Simulation summary

With r2SCAN on r2SCAN+rVV10 geometries, we obtain for a surface Hf atom (bonded to 5 O and N, and to Cl of the adsorbate; 1.3 Å below the adsorbate-free surface's top heavy atom) beside intact adsorbed Cl2 on aminated m-HfO2(001) with 3.8 bridging NH2/nm² and 3.8 bridging OH/nm² (surface coverage 0.95 nm⁻²) (remark: the surface is metastable, as it has a lower form; at best metastable, as a reacted form is lower; a bond of the surface opens) a ground-state Bader charge of Hf of 2.59 e and a Hf Bader charge (core-hole state, incl. hole charge) of 2.72 e.
With DFT (r2SCAN), we obtain for Hf diffusing by the vacancy mechanism in hexagonal MoC [P-6m2] (substitutional on the Mo site, paired with V_Mo) a net Bader charge of the Hf atom in the transition state of 1.93 e, a magnetic moment of Hf at the transition state of 0 μB, a transition-state relaxation volume of 4.8 Å3, a minimum Hf-C distance at the transition state of 2.22 Å and a minimum Hf-Mo distance at the transition state of 2.83 Å.
With DFT (r2SCAN), we obtain for a Hf atom (bonded to 5 O at 2.05 to 2.42 Å and 1 Ti at 3.03 Å; 3.8 Å from the defect's centre; 2.7 Å into the orthorhombic Hf0.5Zr0.5O2 from the electrode's outer plane that the polarization points away from) at F on O's site (1.4 Å outside the electrode's outer plane that the polarization points away from) in a stack of orthorhombic Hf0.5Zr0.5O2 slab between the (111) surfaces of two TiN electrodes (remark: one small model of the interface; atoms move off their sites; the stack's own moments are left out) a ground-state Bader charge of Hf of 1.83 e and a number of screening electrons drawn onto the core-hole atom in states within roughly 1 eV of the Fermi energy of 0.68.
Calculations on the complex formed by Hf replacing Al and a N vacancy in wurtzite AlN (charge -2, atom: Hf with 4 N at 2.13 to 2.94 Å and 3 Al at 2.70 to 2.76 Å, part of the defect) with DFT (r2SCAN) (remark: the vacancy's electrons may be shared out unevenly) yield a ground-state Bader charge of Hf of 1.17 e.